r2SCAN+rVV10 on r2SCAN geometries predicts that the recoil ejection of Hf from the surface of monoclinic HfO2(-111), initially bare, with O replaced by 2 F at 3.1 per nm² (outward normal kick, Hf site with 4 Hf-O and 3 Hf-F bonds to the surface, 1.78 Å down from the uppermost atom, 1.31 nm² surface cell at 0 K) (remark: not checked against measurements) has a vertical dissociation energy for removing a neutral hafnium atom at fixed geometry of 26.44 eV.

RPBE on r2SCAN geometries gives the recoil ejection of CuI from the surface of pristine Cu(111) after an uptake of 1.5 I atoms nm⁻² (kick along the outward normal to the group CuI as a whole with ligands that it shared with its neighbours, which has 9 Cu-Cu and 2 I-Cu bonds to the surface and whose Cu lies 2.22 Å below the highest atom, 0.66 nm² cell at 0 K) (remark: the same calculation in r2SCAN missed its lab check on differences between elements' cohesive energies) a rigid separation energy of neutral CuI from the surface (no atoms relaxed) of 3.27 eV.